First-principles data

Task: estimate the r2SCAN with HSE06 band edges result for a phosphorus-on-aluminum antisite (P(Al)) in gallium aluminum phosphide GaAl3P4 in P-43m.
Answer: unpaired-spin count for q = +2 0.00, unpaired-spin count for q = +1 1, unpaired-spin count for q = 0 0.00 and unpaired-spin count for q = -1 1

Task: estimate the r2SCAN with HSE06 band edges result for a niobium dopant on a hafnium site (Nb(Hf)) in tetragonal SrHfO3 (remark: The perfect crystal gains by a distortion that a defect or a carrier set off in another calculation, so it is probably unstable at 0 K, and these numbers are for the undistorted form).
Answer: unpaired-spin count for q = +1 0.00, unpaired-spin count for q = 0 1, unpaired-spin count for q = -1 2 and unpaired-spin count for q = -2 3